Calculated properties

Q: What does PBE give for a neutral Si_Ti center in orthorhombic TiSiO4 [#65] (under -2% of biaxial strain in the (001) plane (on the ordered crystal's own axes), 24-atom cell, from the pure elements)?
A: The ΔEf is 1.39 eV.

Q: What does PBE+D3 give for a neutral V_Se center in orthorhombic BiSeCl [#62] (24-atom cell, from the pure elements) (remark: doubtful: it includes the strain energy of another functional's geometry)?
A: The ΔEf is 1.56 eV.

Task: estimate the PBEsol result for a neutral Mg_Si center in cubic MgIr2Si [#225] (32-atom cell, from the pure elements).
Answer: ΔEf -0.45 eV

Task: estimate the PET-OMat-S (machine-learned potential) result for a neutral V_Ga center (next to 3 La and 6 Mg) in trigonal Mg3La3TlGa2 [#143] (27-atom cell, from the pure elements).
Answer: ΔEf 2.03 eV

Q: What does PBEsol give for a neutral Ga-on-As antisite (site 2 of 6) in In3GaAl2As6 [P3m1] (36-atom cell, from the pure elements)?
A: The ΔEf is 1.89 eV.

Task: estimate the PBE result for a neutral O_i center in tetragonal Pb2F2ClBr [#99] (24-atom cell, from the pure elements) (remark: doubtful: it includes the strain energy of another functional's geometry).
Answer: ΔEf 1.21 eV

Q: What does PBEsol give for a neutral Ge_Si center (site 2 of 2) in tetragonal GeSi5N8 [#82] (28-atom cell, from the pure elements) (remark: doubtful: it includes the strain energy of another functional's geometry)?
A: The ΔEf is 2.39 eV.

Task: estimate the PBE result for a neutral Ga vacancy in Ga [Cmce] (32-atom cell, from the pure elements) (remark: doubtful).
Answer: ΔEf 0.65 eV

Task: estimate the r2SCAN result for a neutral Pb_Sb center in monoclinic PbSb2O3S3 [#8] (27-atom cell, from the pure elements).
Answer: ΔEf 2.20 eV

Q: What does revTPSS give for a neutral O_i center in trigonal Cd3S2Te [#156] (under -3% of biaxial strain in the (0001) plane (on the ordered crystal's own axes), 24-atom cell, from the pure elements) (remark: doubtful: it includes the strain energy of another functional's geometry)?
A: The ΔEf is 1.15 eV.

Task: estimate the PBEsol result for a neutral Sc vacancy (site 1 of 2) in Sc2InGaO6 [R3] (40-atom cell, from the pure elements).
Answer: ΔEf 13.57 eV

Q: What does r2SCAN give for a neutral V_Ga center (site 2 of 3) in orthorhombic InGaAsP [#25] (24-atom cell, from the pure elements)?
A: The ΔEf is 4.29 eV.

Task: estimate the LDA result for a neutral V_N center (next to 3 Al and 3 Ga) in rhombohedral Sc2GaAlN4 [#160] (32-atom cell, from the pure elements) (remark: doubtful: it includes the strain energy of another functional's geometry).
Answer: ΔEf 2.79 eV

Task: estimate the PBEsol result for a neutral V_N center (site 1 of 2) in β-Si3N4 (42-atom cell, N-rich).
Answer: ΔEf 5.83 eV

Q: What does PBE give for a neutral Pd interstitial in PdTe2 [P-3m1] (27-atom cell, Te-rich) (remark: doubtful: it includes the strain energy of another functional's geometry)?
A: The ΔEf is 1.88 eV.

Task: estimate the PBE+D3(BJ) result for a neutral Mo vacancy in WMoSSe3 [P3m1] (24-atom cell, from the pure elements).
Answer: ΔEf 5.21 eV

Task: estimate the PBE result for a neutral Te_Ni center in 1T-NiTe2 (27-atom cell, Ni-rich).
Answer: ΔEf 2.40 eV

Q: What does LDA give for a neutral V_In center (site 2 of 2) in trigonal In2Ga3AlSb6 [#156] (36-atom cell, from the pure elements)?
A: The ΔEf is 1.65 eV.

Q: What does PET-OMat-S (machine-learned potential) give for a neutral As_P center in rhombohedral In3GaPAs3 [#160] (32-atom cell, from the pure elements)?
A: The ΔEf is -0.14 eV.

Task: estimate the PET-OMat-S (machine-learned potential) result for a neutral Al_P center (site 5 of 6) in trigonal GaAl5P6 [#156] (36-atom cell, from the pure elements).
Answer: ΔEf 3.15 eV

Task: estimate the rev-vdW-DF2 result for a neutral Cu_i center in hexagonal WMoTe4 [#187] (24-atom cell, from the pure elements).
Answer: ΔEf 1.45 eV

Task: estimate the optB88-vdW result for a neutral Sb vacancy (next to 3 Al and 1 Ga) in GaAlSb2 [R3m] (28-atom cell, from the pure elements) (remark: doubtful: it includes the strain energy of another functional's geometry).
Answer: ΔEf 2.51 eV

Task: estimate the PBEsol result for a neutral V_As center (site 2 of 2) in TiP-type ZrAs (32-atom cell, As-rich).
Answer: ΔEf 3.85 eV

Q: What does PBE give for a neutral Zn vacancy in Mg2ZnO3 [P-3m1] (24-atom cell, from the pure elements) (remark: doubtful: it includes the strain energy of another functional's geometry)?
A: The ΔEf is 5.03 eV.